Calculated properties

| Crystal | Space group | Functional | Result | measured |
|---|---|---|---|---|
| Ba$_{2}$Ta$_{7}$O$_{9}$S | P4/nmm, tetragonal | DFT (r2SCAN) | ρ 10.34 g/cm³; energy relative to the most stable decomposition products 65 meV/atom; atomisation energy per atom 7.10 eV/atom; total DOS at the Fermi energy 0.14 per eV per atom | - |
| Nd3Cu2Ti(PO4)(SO4)3(TeO3)4 | P1 | r2SCAN+U | ρ 4.87 g/cm³ | - |
| Zr$_{3}$GaN | Cmcm, orthorhombic | DFT (r2SCAN) | ρ 6.92 g/cm³; energy relative to the most stable decomposition products -61 meV/atom; atomisation energy per atom 6.13 eV/atom; total DOS at the Fermi energy 0.52 per eV per atom | - |
| Pt$_{2}$InGa | Pmmn, orthorhombic | DFT (r2SCAN) | ρ 12.99 g/cm³; energy relative to the most stable decomposition products -16 meV/atom; atomisation energy per atom 4.83 eV/atom; total DOS at the Fermi energy 0.27 per eV per atom | - |
| Ti$_{3}$NiSi$_{3}$ | C2/m, monoclinic | DFT (r2SCAN) | ρ 4.81 g/cm³; energy relative to the most stable decomposition products 28 meV/atom; atomisation energy per atom 5.47 eV/atom; total DOS at the Fermi energy 0.58 per eV per atom | - |
| TiTa$_{3}$Si$_{2}$ | Cmmm, orthorhombic | DFT (PBEsol) | ρ 11.44 g/cm³; energy relative to the most stable decomposition products -4 meV/atom; total DOS at the Fermi energy 0.62 per eV per atom | - |
| TlGaSe2 | P-4m2 | r2SCAN+rVV10 | ρ 6.05 g/cm³; energy relative to the most stable decomposition products 176 meV/atom; atomisation energy per atom 3.19 eV/atom | TlGaSe2 (C2/c): density 6.4 g/cm³ |
| AgRh2Te4 | C2/m | r2SCAN+rVV10 | ρ 8.12 g/cm³; energy relative to the most stable decomposition products 75 meV/atom; atomisation energy per atom 3.88 eV/atom; total DOS at the Fermi energy 0.38 per eV per atom | - |